Computed values

r²SCAN predicts that Y2H2S in P-3m1 has a formation enthalpy of -1.44 eV atom⁻¹.

r²SCAN predicts that V6MnNi in Pm-3 has a principal component of the electric field gradient at the vanadium site of 4.23 ×10²¹ V/m², an EFG asymmetry parameter η at the V site of 0.50, an absolute value of eQV_zz/h at the vanadium nucleus of 5.32 MHz, a highest pure quadrupole resonance frequency of vanadium of 1.11 MHz, a principal component of the electric field gradient at the manganese site of 0.00 ×10²¹ V/m² and a principal component of the electric field gradient at the nickel site of 0.00 ×10²¹ V/m².

r²SCAN predicts that Au14ZnGa in Cmmm has a n(Ga 4p) per atom summed over filled states of 2.5 and a barycentre of the filled part of the Ga 4p band referenced to the Fermi energy of -4.44 eV.

r²SCAN+rVV10 predicts that Tl4Br3F2 in C2/m has an absorption cross section per unit volume of a small sphere in water from 400 to 700 nm of 6.2 μm²/μm³ and an absorption cross section per unit volume of a small sphere in water from 700 to 1350 nm of 11 μm²/μm³.